DFT results

Calculations on Ba7Mn16P16 (C2/m) with r²SCAN yield a formation energy of -1.0 eV/atom.

With r²SCAN, we obtain for monoclinic AgCuFe2Te4 (No. 6) a largest atomic moment of 3.41 μB, a magnetisation of 0.00 T and a lead of parallel spins over the best other order of -312 meV per magnetic atom.

With PET-MAD, by classical dynamics, we obtain for hexagonal LaThOF5 (No. 187) (element: F, temperature: 400, vacancies: 2) (remark: an upper limit) a log10 of F's tracer diffusion coefficient (or its upper limit) at 400 K with 2% of its sites empty, in dynamics under a universal potential of -7.36 cm²/s and a log10 of F's ionic conductivity (or its upper limit) at 400 K with 2% of its sites empty, in dynamics under a universal potential of -2.03 S/cm.

With r²SCAN, we obtain for rhombohedral Na2MnIrO6 (No. 146) a formation energy of -1.5 eV/atom.

With r2SCAN+D4, we obtain for rhombohedral SbSBr3Cl6 (No. 166) a volume of 29 Å³/atom.

With r2SCAN+rVV10, we obtain for KLi2Br3 (P-4m2) a density of 3.07 g/cm³, an energy above competing phases of 24 meV/atom and a cohesive energy of 3.23 eV/atom.

With r²SCAN, we obtain for Sr2CuNiO4 (P4/mmm) a magnetic moment of 0.0 μB/atom.

With r2SCAN+rVV10, we obtain for orthorhombic NaCrIBr2 (No. 62) a density of 4.41 g/cm³, an energy above competing phases of 48 meV/atom and a cohesive energy of 3.01 eV/atom.

With r2SCAN+rVV10, we obtain for triclinic BePdF6 (No. 2) a shear modulus of 26.4 GPa and a Young's modulus of 64.4 GPa.

With r2SCANh, we obtain for Sr2SiS4 (Pnma) a formation energy of -1.8 eV/atom.

With HSE, we obtain for tetragonal Na2PdH4 (No. 139) a magnetic moment of 0.0 μB/atom.

With r2SCAN0, we obtain for perovskite KMgF3 (No. 221) a calculated band gap of 11.1 eV.

Calculations on triclinic FeS2O6F2 (No. 1) (double counting: following, kelvin: 600) with PBEsol+DMFT at 600 K, paramagnetic yield a paramagnet's largest lasting local moment along one axis by DMFT of 3.9 μB and a largest instantaneous local moment along one axis by DMFT of 3.90 μB.

Calculations on tetragonal K2MnCrS4 (No. 82) with GGA-PBE yield a formation energy of -0.9 eV/atom.

Calculations on orthorhombic ReF4 (No. 64) with r²SCAN yield a density of 6.71 g/cm³, an energy above competing phases of 48 meV/atom and a cohesive energy of 4.36 eV/atom. As measured, ReF4 (phase not stated) has a density of 7.49 g/cm³.

Calculations on hexagonal Ba2LaMg3 (No. 194) with r²SCAN yield a density of 3.57 g/cm³, a cohesive energy of 2.19 eV/atom and a states at Fermi level of 1.00 per eV per atom.

Calculations on orthorhombic CdTiO3 (No. 26) with r²SCAN yield a formation energy of -2.5 eV/atom. Measurements on CdTiO3 (phase not stated) find a formation enthalpy of -1231 kJ/mol, or -2.5513 eV/atom (298 K).

With r²SCAN, we obtain for orthorhombic CsIn3O5 (No. 62) a volume of 16 Å³/atom.

With GGA-PBE, we obtain for Co7Pt (P-6m2) a magnetic moment of 1.5 μB/atom.

With GGA-PBE, we obtain for orthorhombic CuTiSnS4 (No. 74) a shear modulus of 35 GPa and a Young's modulus of 91 GPa.

With a learned potential, on a structure that the potential relaxed and DFT didn't, we obtain for HfCo5 (F-43m) a volume by a learned potential, on a structure that it relaxed and DFT didn't of 12.49 Å³ per atom, a formation energy by a learned potential, on a structure that it relaxed and DFT didn't of -0.165 eV per atom and an energy above rivals by a learned potential, on a structure that it relaxed and DFT didn't of 30 meV per atom.

With HSE, we obtain for LuAlO3 (C2/c) a volume of 12 Å³/atom.

Calculations on monoclinic CdNiAlO4 (No. 15) with r2SCAN+U yield a largest atomic moment of 1.04 μB, a magnetisation of 0.00 T and a lead of parallel spins over the best other order of -2 meV per magnetic atom.

Calculations on monoclinic NbSiBr7Cl (No. 12) with r2SCAN+rVV10 yield a calculated band gap of 1.2 eV.

With r²SCAN, we obtain for orthorhombic CuMnFeTe3 (No. 44) a largest atomic moment of 4.27 μB, a magnetisation of 0.00 T and a lead of parallel spins over the best other order of -132 meV per magnetic atom.

Calculations on trigonal Mn3Cu4Au2Al3 (No. 164) with r²SCAN yield a volume of 14 Å³/atom.

Calculations on orthorhombic Ca3Lu5Ni4Ge12 (No. 47) with r²SCAN yield a formation energy of -0.7 eV/atom.

With HSE06 (with PBE's spin-orbit coupling added), we obtain for tetragonal NaLuO2 (No. 141) (gap: HSE06, wavelength: 589, thickness: 500) a calculated excess of the least direct gap over the band gap with spin-orbit coupling of 0.00 eV.

With HSE, we obtain for tetragonal Cu2AlBS4 (No. 121) a calculated band gap of 2.6 eV.

With r²SCAN, we obtain for tetragonal Li10Mn8Ni9Ge9 (No. 119) a largest atomic moment of 3.70 μB, a magnetisation of 0.81 T, a size of the spin polarisation at Fermi level of 23 % and a lead of parallel spins over the best other order of 133 meV per magnetic atom.

With r2SCAN+rVV10, we obtain for Zr3N3ICl3 (P-1) a volume of 22 Å³/atom.

With r2SCAN+rVV10, we obtain for monoclinic K2CuAuCl6 (No. 4) a formation energy of -1.3 eV/atom.